Computed values

Within DD-RSH-CAM, Bi2HfMgO6 in R3, #146 is found to have a calculated band gap E_g of 5.17 eV. Within HSE06, Au2CdSSe2SiTe in Cm, #8 is found to have a calculated band gap E_g of 1.01 eV. LaSi2Y in Pmc21, #26 was studied in PBEsol, where its calculated band gap E_g equals 0.00 eV. As2RbTa in I-42d, #122 (on the lattice of KTaAs2) was studied in r2SCAN, where its calculated band gap E_g equals 0.65 eV. As4OS3 in P1, #1 (-3% biaxial strain in the (001) plane) was studied in LDA, where its calculated band gap E_g equals 0.28 eV. Within HSE06, Ag4Al in Immm, #71 is found to have a calculated band gap E_g of 0.00 eV. CuGeP2 in I-42d, #122 (-1% biaxial strain in the (001) plane) was studied in TASK, where its calculated band gap E_g equals 0.00 eV. ordered In0.25Ga0.75As in Cm, #8 was studied in r2SCAN, where its calculated band gap E_g equals 0.49 eV. In experiments on In0.25Ga0.75As (alloy, F-43m), the band gap is 1.18 eV (film, strained on GaAs, optical measurement). Ag2Al3HfNiTi2 in Amm2, #38 was studied in PBEsol, where its calculated band gap E_g equals 0.00 eV. Within DD-PBE0, Rb2LiIrBr6 in P-3m1 is found to have a calculated band gap E_g of 4.30 eV. Within PBEsol, InLiO6Sn2 in R3, #146 is found to have a calculated band gap E_g of 1.71 eV. HfNiPd2 in I4/mmm, #139 was studied in HISS, where its calculated band gap E_g equals 0.00 eV. SiTiV in P4/nmm, #129 was studied in HSEsol, where its calculated band gap E_g equals 0.00 eV. Within HSE06, Ba2O6TaTl in Fm-3m, #225 is found to have a calculated band gap E_g of 4.03 eV. Within DD-RSH-CAM, AlAs6Ga4Sc in P3m1, #156 (on the lattice of ScGa4AlP6) is found to have a calculated band gap E_g of 1.50 eV. KAgNaIrH6 in F-43m was studied in DD-RSH-CAM, where its calculated band gap E_g equals 5.41 eV. ordered Y2As0.5Sb0.5Bi in P2/m, #10 (on the lattice of Sc4AsSbBi2) was studied in LDA, where its calculated band gap E_g equals 0.00 eV. Within DD-r²SCANH, ordered Mg0.5Cd0.5Se0.75S0.25 in P1, #1 is found to have a calculated band gap E_g of 2.99 eV. Within HSE06+D3(BJ), 3R-WSe2 in R3m is found to have a calculated band gap E_g of 1.28 eV. Measurements on WSe2 (phase not stated) find a band gap of 1.2 eV (multilayer, approximate). Within HISS, Ag2CoS4Sn in I-42m, #121 is found to have a calculated band gap E_g of 2.18 eV. Within HSE06, W2VMo in Fm-3m (on the lattice of Nb2VMo) is found to have a calculated band gap E_g of 0.00 eV. NbV2SiC4 in P3m1 was studied in HSE06, where its calculated band gap E_g equals 0.00 eV. Ga5InSb6 in R3, #146 (+2% biaxial strain in the (0001) plane, other dimensions held) was studied in HSE06, where its calculated band gap E_g equals 0.29 eV. ordered BeSn0.5Si0.5As2 in I-4, #82 was studied in HISS, where its calculated band gap E_g equals 1.66 eV. AlAsGa2P2 in Imm2, #44 was studied in GW (G₀W₀@HSE06), where its calculated band gap E_g equals 2.29 eV. ordered In0.75Ga0.25As0.25Sb0.75 in Pm, #6 (on the lattice of In3GaPSb3) was studied in r²SCAN+rVV10, where its calculated band gap E_g equals 0.00 eV. AgCu2I4 in I-4, #82 was studied in GFN1-xTB (tight binding), where its calculated band gap E_g equals 0.00 eV. Within HSE06, TiIrCdAl in F-43m is found to have a calculated band gap E_g of 0.66 eV. Al2GeO5 in Cmcm was studied in r²SCAN+D3(BJ), where its calculated band gap E_g equals 4.95 eV. Within r²SCANh, half-Heusler NbRuSb is found to have a calculated band gap E_g of 1.06 eV. Within HSE06, F6IRb in R-3m, #166 is found to have a calculated band gap E_g of 5.23 eV. Within HSE06, SeV in P63/mmc, #194 (+2% uniaxial strain along [0001]) (remark: not the ground state) is found to have a calculated band gap E_g of 1.53 eV.